- orthorhombic-phase (100) Hf$_{0.5}$Zr$_{0.5}$O$_2$ on top of a-SiO$_2$, O vacancy (charge +2; 1.8 Å into the orthorhombic Hf0.5Zr0.5O2 from the interface; nearest its centre are O at 2.0 Å, O at 2.0 Å and Zr at 2.1 Å) in a stack: PBEsol on HSE06 geometries (remark: atoms' shifts narrowly missed their lab check; one small model of the interface; the alloy is an ordered stand-in) initial-state Zr 3d XPS shift produced by the defect at a single atomic site 3.3 Å from its center 0.57 eV, initial-state O 1s XPS shift produced by the defect at a single atomic site 3.3 Å from its center 0.24 eV, initial-state Hf 4f XPS shift produced by the defect at a single atomic site 3.5 Å from its center 0.18 eV, initial-state Si 2p XPS shift produced by the defect at a single atomic site 3.6 Å from its center 1.01 eV, initial-state O 1s XPS shift produced by the defect at a single atomic site 3.6 Å from its center 0.34 eV
- orthorhombic Hf$_{0.5}$Zr$_{0.5}$O$_2$ sandwiched between two TiN(111) electrodes with 5.6 extra O/nm², interstitial H (2.2 Å into the orthorhombic Hf0.5Zr0.5O2 from the electrode's outer plane that the polarization points away from; nearest its centre are H at 0.0 Å, Zr at 1.9 Å and Zr at 2.1 Å) in a stack: PBEsol on r2SCAN geometries (remark: atoms' shifts narrowly missed their lab check; one small model of the interface; the oxide has a head-to-head domain wall) initial-state Zr 3d BE shift due to the defect for the atom with the higher of 2 distinct values 3.5 Å from its center -0.03 eV, initial-state Ti 2p XPS shift produced by the defect at a single atomic site 3.6 Å from its center 0.01 eV, initial-state O 1s XPS shift produced by the defect at a single atomic site 3.6 Å from its center -0.14 eV
- amorphous Al$_2$O$_3$ capped with amorphous ZrO$_2$, O vacancy (charge +2; 1.7 Å into the amorphous ZrO2 from the interface; nearest its centre are O at 1.4 Å, Al at 1.6 Å and O at 1.7 Å) in a stack: PBEsol on HSE06 geometries (remark: atoms' shifts narrowly missed their lab check; one small model of the interface; includes a wider rearrangement of the stack) initial-state Zr 3d XPS shift produced by the defect at a single atomic site 3.0 Å from its center 0.37 eV, initial-state O 1s XPS shift produced by the defect at a single atomic site 3.0 Å from its center 0.51 eV, initial-state O 1s XPS shift produced by the defect at a single atomic site 3.1 Å from its center 0.33 eV, initial-state O 1s XPS shift produced by the defect at a single atomic site 3.2 Å from its center 0.43 eV, initial-state O 1s XPS shift produced by the defect at a single atomic site 3.3 Å from its center 0.49 eV, initial-state Zr 3d XPS shift produced by the defect at a single atomic site 3.5 Å from its center 0.45 eV